Calculated properties

formula; symmetry; system; theory; remark; energy relative to the Imm2 order [meV/atom]
HfN3TiV; C2/m, no. 12; -; LAK; doubtful: it includes the strain energy of another functional's geometry; 10.11
HgMgTe3Zn; C2221, no. 20; -; DFT-LDA; doubtful: it includes the strain energy of another functional's geometry; -0.561
AlGaInP3; C222, no. 21; -; PBE0; doubtful: it includes the strain energy of another functional's geometry; 0.537
AlGa2N3; Cm, no. 8; -; r2SCAN meta-GGA; doubtful: it includes the strain energy of another functional's geometry; 2.232
ordered Sr0.5Ca0.5SnO3; Pmma, no. 51; 33% unlike-species pairs, Pmma ordering; MACE-MPA-0 (machine-learned potential); -; 2.698
CHfN2Ti2; Immm, no. 71; -; BLYP; doubtful: it includes the strain energy of another functional's geometry; 4.207
TaNbCN; Pmn21; -; SevenNet-l3i5 (machine-learned potential); -; -0.220
GeSc2Se2Te2; C2, no. 5; atomic ordering with C2 symmetry; r2SCAN0; doubtful: it includes the strain energy of another functional's geometry; -10.94
Cd3SSe2; Cm, no. 8; -; SevenNet-0 (machine-learned potential); -; 1.666
BaSrPb2O6; Pmma; Pmma order with 33% unlike pairs; r2SCAN meta-GGA; -; 1.916
MgO3Zn2; Cc, no. 9; -; GGA-PBEsol; -; -0.036
BrCu3I2; Cm, no. 8; atomic ordering with Cm symmetry; r2SCAN meta-GGA; doubtful: it includes the strain energy of another functional's geometry; 3.215
LuYAl2O6; Pmma; Pmma order with 67% unlike pairs; HSE06 hybrid DFT; doubtful: it includes the strain energy of another functional's geometry; 0.583
ordered ZnS0.4Se0.2Te0.4; F222, no. 22; -; GGA-PBE; -; 3.149
Hg3S2Se; Cc, no. 9; -; HSE06 hybrid DFT; doubtful: it includes the strain energy of another functional's geometry; -0.194
ordered In0.4Ga0.4Al0.2P; C222, no. 21; -; PBEsol+D3(BJ); doubtful: it includes the strain energy of another functional's geometry; 0.419
GaIn2N3; Cc, no. 9; -; SevenNet-l3i5+D3(BJ) (machine-learned potential); -; -5.235
HfN4Nb3; C2/c, no. 15; -; GGA-PBEsol; doubtful: it includes the strain energy of another functional's geometry; -6.425
SrPbRu2O6; Pmma; Pmma order with 33% unlike pairs; r2SCAN+rVV10; doubtful: it includes the strain energy of another functional's geometry; 2.088
Al2Co2TiW; Pm, no. 6; -; WC; doubtful: it includes the strain energy of another functional's geometry; 16.00
ordered In0.4Ga0.4Al0.2N; I-4m2, no. 119; -; GGA-PBEsol; doubtful: it includes the strain energy of another functional's geometry; 2.705
N3NbTaTi; C2/c, no. 15; -; rSCAN; doubtful: it includes the strain energy of another functional's geometry; -14.30
Ge3Si2Sn; Cm, no. 8; atomic ordering with Cm symmetry; PBE+SOC; doubtful: it includes the strain energy of another functional's geometry; 15.37
AuIn2Sb3; Cm, no. 8; atomic ordering with P1 symmetry; PET-OMat-S (machine-learned potential); -; -6.927
GaIn2P3; Cm, no. 8; atomic ordering with P1 symmetry; r2SCAN meta-GGA; doubtful: it includes the strain energy of another functional's geometry; 8.571
As2B3Sb; Cm, no. 8; -; PBE+D2; doubtful: it includes the strain energy of another functional's geometry; 14.04
Cl4I4NbSb; Pmmm, no. 47; -; SCAN; doubtful: it includes the strain energy of another functional's geometry; 48.47
ordered Sn0.5Si0.25Ge0.25O2; Immm, no. 71; -; DFT-LDA; doubtful: it includes the strain energy of another functional's geometry; 3.815
ordered Ba0.5Sr0.5RuO3; Pmma, no. 51; 67% unlike-species pairs, Pmma ordering; GGA-PBE; doubtful: it includes the strain energy of another functional's geometry; 21.44